First-principles data

Compound, Space group, Case, Functional, Remark, Formation energy from the elements [eV/atom], measured
TlRbLi2TeSe, Pmm2, 3/3 SL, r²SCAN, doubtful: it includes the strain energy of another functional's geometry, -1.07, -
ordered Ta0.5Nb0.5Ir3, P-3m1, 2/2 SL, LAK, doubtful: it includes the strain energy of another functional's geometry, -0.73, -
VMoB3, Amm2, 1/1 SL, HSE, -, -0.67, -
molybdenum phosphide (MoP), P63/mmc, -, r²SCAN-L, -, -0.58, -
Zr2Rh, I4/mmm, -, GGA-PBEsol, -, -0.58, -
stannite copper cadmium germanium selenide, -, -, PET-OMAD-S (machine-learned potential), -, -0.32, -
ScNi4Zn, F-43m, -, SevenNet-0 (machine-learned potential), -, -0.40, -
Ti4Zn2ON, C2/m, 2/2 SL, r²SCAN, -, -1.34, -
ordered GeIn0.5Ga0.5BiSe, P3m1, 2/2 SL, LDA, doubtful: it includes the strain energy of another functional's geometry, -0.14, -
Ir3NiAu, P2/m, 1 + 1 superlattice, MS0, doubtful: it includes the strain energy of another functional's geometry, 0.16, -
KO, Cmce, -, PBEsol+D3(BJ), doubtful: it includes the strain energy of another functional's geometry, -1.21, "formation enthalpy = -495.8 kJ/mol for K2O2, or -1.285 eV/atom (298 K)"
AgAuGa2S4, I-4, 1/1 SL, GGA-PBEsol, -, -0.45, -